Compound	System	Method	Remark	Result
amorphous SiO2 surface with 1.4 free OH/nm²	etch step (*O)Si(OH)3 + H2O(g) + H2O(g) → *OH + H2O(g) + Si(OH)4(g) (H2O breaking the last Si-O back bond, with a second H2O as the proton's relay; once the site has reacted with 2 H2O), surface Si with pre-reaction bonds to O of 1.62, 1.62, 1.63 and 1.64 Å, of which the 1.64 Å one breaks, lateral cell area 1.45 nm²	HSE06-D3(BJ)//r2SCAN+rVV10 with a ωB97M-V cluster correction	r2SCAN+rVV10 missed its lab check on barriers; a higher saddle may lie on the way; one patch of a glass that a learned potential made; one site of one small amorphous model; the surface is metastable, as it has a lower form	activation energy from the adsorbed state 1.24 eV; transition state energy ETS referenced to the free reactants 0.08 eV; reverse barrier from the adsorbed products 0.82 eV; maximum energy increase from any state to any later state along the reaction path, counting desorption 2.09 eV
bare InSb(110) surface	reaction H2S(g) → SH* + H* (dissociative adsorption; SH goes to the In atom and H to the Sb atom) at two bonded surface atoms (bare In and bare Sb), slab model with a 1.80 nm² lateral cell	HSE06-D3(BJ)//r2SCAN+rVV10	r2SCAN+rVV10 missed its lab check on barriers	activation energy from the adsorbed state 1.17 eV; relative energy of the transition state (zero = separated reactants) 0.38 eV; reverse reaction barrier 0.72 eV
Ge(100)-(2×1) passivated with one Cl per dimer atom (two per dimer)	etch step Br(g) → Br (on the site's own Ge), with none of the surface's bonds parted (the first reaction of Br• near the Ge-Ge dimer bond of (*Ge)2(*GeCl)GeCl), periodic surface cell, 1.28 nm² in area	RPBE//r2SCAN+rVV10	r2SCAN+rVV10 missed its lab check on barriers; a barrierless path may exist; another bond may react more easily; its electronic state is in doubt; semilocal DFT tends to lower or remove radicals' barriers; the etchant has already bound at the start; the saddle may be that of another motion	activation energy from the initial state 0.06 eV
Si(111) covered by 1 ML Cl (one per top Si atom)	etch step (*Si)2SiCl2 + H(g) → (*Si)SiHCl2 + *Si• (H• breaking the Si-Si back bond; once the site has reacted with 1 Cl2), periodic surface cell, 1.15 nm² in area	HSE06-D3(BJ)//r2SCAN+rVV10 with a ωB97M-V cluster correction	r2SCAN+rVV10 missed its lab check on barriers; an adsorbed atom starts beneath the surface; includes the strain of a crowded layer; semilocal DFT tends to lower or remove radicals' barriers; the path was followed in a higher electronic state	activation energy from the adsorbed state 0.23 eV; apparent activation barrier relative to the separated reactants 0.26 eV; effective activation energy Ea,eff (largest uphill climb from any state to a later one) 0.26 eV
LiF(100) slab	ligand transfer F* + HfCl4 → Cl* + HfFCl3, which hands Cl to a top Li atom (originally bonded to 5 F), periodic surface cell, 1.18 nm² in area	r2SCAN+rVV10	this method missed its lab check on barriers; no saddle was found	activation energy from the adsorbed state 1.10 eV
vitreous InGaZnO4	reaction Zn-O + NH3 → Zn-NH2 + H-O of one molecule with one Zn-O bond, via the lowest-energy TS located among the bonds studied	r2SCAN+rVV10	barely checked against measurements; a learned potential made the glass; probably about 0.2 eV too low, to judge by coupled cluster on molecules; the search is unsure in glasses with a metal; the molecule may have easier ways to react; the attacked bond doesn't fully break; a higher saddle may lie on the way; includes the molecule's move from another atom, where it may react more easily	barrier to reaction from the molecule's energetically most favourable state beside the bond 0.65 eV
otherwise clean GaSb(110)	reaction AsH2* + H* → AsH* + H2(g) (elimination from an adsorbed fragment; the group's H leaves with the other site's H) at two bonded surface atoms (Ga-AsH2 and Sb-H), 1.58 nm² cell	RPBE//r2SCAN+rVV10	not checked against measurements	energy barrier 1.24 eV
a-Si3N4 surface model with 4.3 NH2 sites and 4.3 NH sites per nm²	etch step (*N)2(*NH)SiF + HF(g) + NH3(g) → (*N)(*NH)SiF2 + *NH + NH3(g) (HF breaking the Si-N back bond (to *N), with NH3 as the proton's relay), Si site, starting coordination 1 F (1.61 Å) + 3 N (1.70, 1.78, 1.82 Å), rupture of the 1.78 Å bond, lateral cell area 1.16 nm²	RPBE//r2SCAN+rVV10	r2SCAN+rVV10 missed its lab check on barriers; a higher saddle may lie on the way; its edge-sharing tetrahedra may be unusually reactive; one patch of a glass that a learned potential made; one site of one small amorphous model; other bonds change too; the saddle covers only part of the step; the surface is metastable, as it has a lower form	activation energy relative to an intermediate 2.53 eV; transition state energy ETS referenced to the free reactants 0.68 eV; reverse barrier height (from an intermediate state) 1.90 eV